Simulation summary

Formula, Symmetry, experimental value, Theory, Result
BaSiO3, P212121, formation enthalpy = -388.7 kcal/mol (298 K), r2SCAN+rVV10, formation enthalpy -3.27 eV per atom
W₉Ir₉B₂, "Imm2, no. 44", -, DFT-PBE, total magnetic moment per atom 0.00 μB/atom